Simulation summary

crystal & space group & theory & remark & K_0 [GPa] \\
\hline
Ga5PAs4 & R3m, rhombohedral & PET-OMAD-S+D3(BJ) (machine-learned potential) & - & 73 \\
TiMo2AlC2 & P6_3/mmc, hexagonal & DFT-PBEsol & - & 234 \\
K3LaY2Te6 & C2/m, monoclinic & DFT-PBEsol & - & 29 \\
Mg2ZrZn6 & P6/mmm, hexagonal & DFT-PBEsol & - & 80 \\
Ba2SrInC & P4/mmm, tetragonal & MACE-MPA-0 (machine-learned potential) & doubtful: the cell is unstable against strain in DFT & 24 \\
Hf6Mn3Ni2Ir & Immm, orthorhombic & DFT-PBEsol & - & 184 \\
Co3Pt6Ni2Pd & P-1, triclinic & MACE-MPA-0 (machine-learned potential) & - & 226 \\
CdMg4Se4Te & Imm2, orthorhombic & PET-OMat-S (machine-learned potential) & - & 42 \\
CaCu4Tl & F-43m, cubic & DFT-HSE06 & - & 76 \\
SrAg2Se2 & P-3m1 & PET-OMAD-S (machine-learned potential) & - & 53 \\
BaLaCu2Ge2 & P4mm & DFT-PBEsol & - & 43 \\
Sr2PdPtGe6 & Amm2, orthorhombic & DFT-PBEsol & - & 85 \\
ZrTiVS6 & P3m1, trigonal & HSE06+D3(BJ) & - & 46 \\
In3Ga3AlSb7 & R3m & DFT-PBEsol & - & 47 \\
Cu3InSb & P-6m2, hexagonal & DFT-HSE06 & - & 77 \\
ScYAl2N4 & P2/m & PET-OMAD-S (machine-learned potential) & - & 197 \\